Compound & Case & Theory & Remark & Result \\
\hline
amorphous InGaZnO_x (In/Ga/Zn molar ratio 2/1/3) & In atom (neighbours O at 2.06, 2.07, 2.24, 2.25 and 2.42 Å; H at 1.95 Å; nearest metal In at 3.12 Å; 1.95 Å from the defect) at an O vacancy holding two H (charge +2; as one H on metal and a hydroxyl; the missing O was bonded to 2 In and 2 Zn; nearest metals In at 2.1 Å, In at 2.2 Å, Zn at 2.6 Å, Zn at 3.1 Å and Zn at 3.2 Å) & HSE06 on r2SCAN geometries & such values missed their lab check, which had only other elements; a learned potential made the glass & C_Q (e²qQ/h) of ¹¹⁵In 291 MHz; η (EFG) 0.25 \\
amorphous InGaZnO_x (In/Ga/Zn molar ratio 1/2/1) & In atom (bonded to 6 O; 2.78 Å from the defect) at interstitial H (charge -1; as H on metal; nearest metals Ga at 1.6 Å, Zn at 2.1 Å, In at 2.8 Å, Zn at 3.0 Å and Zn at 3.2 Å) & r2SCAN & such values missed their lab check, which had only other elements; a learned potential made the glass; usually not the lowest form at this charge; the sign means little, as η is near 1 & C_Q (e²qQ/h) of ¹¹⁵In -105 MHz; η (EFG) 0.95 \\
amorphous In-Ga-Zn oxide (In:Ga:Zn = 10:1:1) & In atom (bonded to 5 O at 2.06 to 2.45 Å), defect-free, quenched sample 6 & LAK on r2SCAN geometries & such values missed their lab check, which had only other elements; a learned potential made the glass & C_Q (e²qQ/h) of ¹¹⁵In 149 MHz \\
amorphous InGaO_x (In/Ga = 2/1) & In atom (bonded to 7 O at 2.12 to 2.52 Å), melt-quench model no. 4, without defects & LAK on r2SCAN geometries & such values missed their lab check, which had only other elements; a learned potential made the glass & C_Q (e²qQ/h) of ¹¹⁵In 282 MHz \\
amorphous InGaZnO_x (In/Ga/Zn molar ratio 3/2/1) & In atom (bonded to 5 O; 3.79 Å from the defect) at interstitial H (charge -1; as H on metal; nearest metals In at 1.9 Å, In at 1.9 Å, Zn at 2.3 Å, In at 2.7 Å and Ga at 3.3 Å) & HSE06 on r2SCAN geometries & such values missed their lab check, which had only other elements; a learned potential made the glass; usually not the lowest form at this charge & C_Q (e²qQ/h) of ¹¹⁵In -263 MHz \\
amorphous InZnO_x (In/Zn = 5/1) & In atom (bonded to 5 O; to 6 O without the defect; 3.64 Å from the defect) at an O vacancy holding two H (charge 0; as two H on metals; the missing O was bonded to 3 In; nearest metals In at 1.8 Å, In at 2.2 Å, In at 2.3 Å, In at 3.1 Å and In at 3.3 Å) & HSE06 on r2SCAN geometries & such values missed their lab check, which had only other elements; a learned potential made the glass; includes a lasting rearrangement of the glass & C_Q (e²qQ/h) of ¹¹⁵In 214 MHz \\
amorphous In-Ga-Zn oxide (In:Ga:Zn = 5:1:3) & In atom (bonded to 6 O at 2.02 to 2.55 Å), defect-free, quenched sample 5 & r2SCAN with semicore states & such values missed their lab check, which had only other elements; a learned potential made the glass & C_Q (e²qQ/h) of ¹¹⁵In -221 MHz \\
amorphous In-Zn oxide (In:Zn = 1:1) & In atom (bonded to 6 O; 3.57 Å from the defect) at an O vacancy (charge 0; the missing O was bonded to 2 In and 2 Zn; nearest metals In at 1.4 Å, Zn at 1.7 Å, In at 2.6 Å, Zn at 2.7 Å and Zn at 3.0 Å) & r2SCAN & such values missed their lab check, which had only other elements; a learned potential made the glass; it may ionize in a larger cell & C_Q (e²qQ/h) of ¹¹⁵In -182 MHz; η (EFG) 0.80 \\
amorphous In$_2$O$_3$ (a-In$_2$O$_3$) & In atom (bonded to 4 O; 3.60 Å from the defect) at an O vacancy (charge 0; the missing O was bonded to 4 In; nearest metals In at 1.9 Å, In at 2.0 Å, In at 2.4 Å, In at 2.5 Å and In at 3.6 Å) & HSE06 on r2SCAN geometries & such values missed their lab check, which had only other elements; a learned potential made the glass; it may ionize in a larger cell & C_Q (e²qQ/h) of ¹¹⁵In 276 MHz \\
amorphous InZnO_x (In/Zn = 1/2) & In atom (bonded to 6 O; 3.89 Å from the defect) at interstitial H (charge -1; as H on metal; nearest metals Zn at 1.6 Å, Zn at 1.7 Å, Zn at 3.2 Å, Zn at 3.2 Å and Zn at 3.2 Å) & HSE06 on r2SCAN geometries & such values missed their lab check, which had only other elements; a learned potential made the glass; usually not the lowest form at this charge & C_Q (e²qQ/h) of ¹¹⁵In 180 MHz \\
amorphous InGaZnO_x (In/Ga/Zn molar ratio 4/1/1) & In atom (with a share of the trapped electrons; neighbours O at 2.10, 2.14 and 2.15 Å; nearest metal Zn at 2.63 Å; 2.47 Å from the defect) at interstitial H (charge -1; as a hydroxyl; nearest metals Zn at 2.4 Å, In at 2.5 Å, Zn at 2.7 Å, In at 2.8 Å and In at 3.0 Å) & HSE06 on r2SCAN geometries & such values missed their lab check, which had only other elements; a learned potential made the glass; it may ionize in a larger cell; metals trap two of the electrons, and in HSE06 such forms are almost never as stable as charge +1 & C_Q (e²qQ/h) of ¹¹⁵In -359 MHz; η (EFG) 0.33 \\
amorphous InGaZnO$_4$ cooled from the melt at 3 K/ps & In atom (bonded to 6 O; 3.70 Å from the defect) at an O vacancy with one H 4.4 Å away (charge +1; as H on metal; the missing O was bonded to 2 Ga and 1 Zn; the metals nearest to the vacant site are Ga at 1.8 Å, Ga at 2.0 Å, Zn at 2.7 Å, Zn at 2.9 Å and Zn at 3.2 Å) & HSE06 on r2SCAN geometries & such values missed their lab check, which had only other elements; a learned potential made the glass & C_Q (e²qQ/h) of ¹¹⁵In 199 MHz \\
amorphous InGaZnO_x (In/Ga/Zn molar ratio 2/3/1) & In atom (bonded to 6 O at 2.10 to 2.45 Å), melt-quench model no. 6, without defects & r2SCAN with semicore states & such values missed their lab check, which had only other elements; a learned potential made the glass & C_Q (e²qQ/h) of ¹¹⁵In -258 MHz \\
amorphous InZnO_x (In/Zn = 1/5) & In atom (bonded to 5 O and 1 H; to 6 O without the defect; 2.08 Å from the defect) at an O vacancy holding one H (charge -1; as H on metal; the missing O was bonded to 2 In and 2 Zn; nearest metals Zn at 1.8 Å, In at 2.3 Å, In at 2.4 Å, Zn at 2.7 Å and Zn at 3.6 Å) & HSE06 on r2SCAN geometries & such values missed their lab check, which had only other elements; a learned potential made the glass; it may ionize in a larger cell; metals trap two of the electrons, and in HSE06 such forms are almost never as stable as charge +1 & C_Q (e²qQ/h) of ¹¹⁵In -358 MHz \\
amorphous In-Ga oxide (In:Ga = 1:1) & In atom (bonded to 5 O and 1 H; to 6 O without the defect; 2.28 Å from the defect) at an O vacancy holding one H (charge +1; as H on metal; the missing O was bonded to 2 In and 1 Ga; nearest metals Ga at 1.7 Å, In at 2.2 Å, In at 2.3 Å, In at 3.6 Å and In at 3.7 Å) & HSE06 on r2SCAN geometries & such values missed their lab check, which had only other elements; a learned potential made the glass & C_Q (e²qQ/h) of ¹¹⁵In -292 MHz \\
amorphous InGaZnO_x (In/Ga/Zn molar ratio 5/1/6) & In atom (bonded to 6 O; 2.83 Å from the defect) at interstitial H (charge -1; as a hydroxyl; nearest metals Zn at 2.6 Å, In at 2.7 Å, Ga at 2.8 Å, Zn at 2.8 Å and In at 2.8 Å) & LAK on r2SCAN geometries & such values missed their lab check, which had only other elements; a learned potential made the glass; it may ionize in a larger cell; metals trap two of the electrons, and in HSE06 such forms are almost never as stable as charge +1 & C_Q (e²qQ/h) of ¹¹⁵In 203 MHz \\
amorphous InZnO_x (In/Zn = 2/1) & In atom (bonded to 6 O; 3.72 Å from the defect) at interstitial H (charge +1; as a hydroxyl; nearest metals In at 2.6 Å, In at 2.6 Å, In at 2.9 Å, In at 3.4 Å and In at 3.5 Å) & LAK on r2SCAN geometries & such values missed their lab check, which had only other elements; a learned potential made the glass; the sign means little, as η is near 1 & C_Q (e²qQ/h) of ¹¹⁵In -275 MHz \\
amorphous In-Zn oxide (In:Zn = 1:3) & In atom (bonded to 6 O; 3.99 Å from the defect) at an O vacancy holding one H (charge +1; as H on metal; the missing O was bonded to 3 In and 1 Zn; nearest metals In at 2.0 Å, In at 2.3 Å, Zn at 2.6 Å, In at 2.7 Å and In at 3.6 Å) & r2SCAN & such values missed their lab check, which had only other elements; a learned potential made the glass & C_Q (e²qQ/h) of ¹¹⁵In -193 MHz; η (EFG) 0.61 \\
amorphous InGaO_x (In/Ga = 1/5) & In atom (bonded to 6 O; 3.79 Å from the defect) at interstitial H (charge -1; as H on metal; nearest metals Ga at 1.6 Å, Ga at 1.9 Å, Ga at 2.6 Å, Ga at 2.9 Å and Ga at 3.0 Å) & LAK on r2SCAN geometries & such values missed their lab check, which had only other elements; a learned potential made the glass; usually not the lowest form at this charge & C_Q (e²qQ/h) of ¹¹⁵In 92 MHz \\
amorphous InGaO_x (In/Ga = 3/1) & In atom (bonded to 5 O; to 6 O without the defect; 3.38 Å from the defect) at interstitial H (charge -1; as H on metal; nearest metals In at 1.7 Å, In at 2.0 Å, In at 3.0 Å, In at 3.3 Å and In at 3.4 Å) & HSE06 on r2SCAN geometries & such values missed their lab check, which had only other elements; a learned potential made the glass; usually not the lowest form at this charge & C_Q (e²qQ/h) of ¹¹⁵In 282 MHz \\
amorphous InGaZnO_x (In/Ga/Zn molar ratio 1/1/2) & In atom (bonded to 6 O; 3.08 Å from the defect) at interstitial H (charge -1; as a hydroxyl; nearest metals Zn at 2.5 Å, Zn at 2.5 Å, Zn at 2.7 Å, Ga at 2.8 Å and In at 3.1 Å) & HSE06 on r2SCAN geometries & such values missed their lab check, which had only other elements; a learned potential made the glass; it may ionize in a larger cell; metals trap two of the electrons, and in HSE06 such forms are almost never as stable as charge +1; includes a lasting rearrangement of the glass & C_Q (e²qQ/h) of ¹¹⁵In 165 MHz \\
amorphous InGaZnO_x (In/Ga/Zn molar ratio 1/4/1) & In atom (bonded to 5 O; 3.58 Å from the defect) at an O vacancy (charge 0; the missing O was bonded to 3 Ga; nearest metals Ga at 1.4 Å, Ga at 1.7 Å, Ga at 2.4 Å, Ga at 3.5 Å and In at 3.6 Å) & HSE06 on r2SCAN geometries & such values missed their lab check, which had only other elements; a learned potential made the glass & C_Q (e²qQ/h) of ¹¹⁵In 300 MHz \\
amorphous InGaZnO_x (In/Ga/Zn molar ratio 3/1/1) & In atom (bonded to 5 O at 2.07 to 2.23 Å), melt-quench model no. 6, without defects & r2SCAN with semicore states & such values missed their lab check, which had only other elements; a learned potential made the glass & C_Q (e²qQ/h) of ¹¹⁵In -178 MHz \\
amorphous InGaO_x (In/Ga = 1/2) & In atom (bonded to 5 O; 3.61 Å from the defect) at an O vacancy holding two H (charge 0; as two H on metals; the missing O was bonded to 2 Ga; nearest metals Ga at 1.7 Å, Ga at 1.9 Å, Ga at 2.6 Å, In at 3.4 Å and In at 3.5 Å) & HSE06 on r2SCAN geometries & such values missed their lab check, which had only other elements; a learned potential made the glass; includes a lasting rearrangement of the glass & C_Q (e²qQ/h) of ¹¹⁵In -216 MHz \\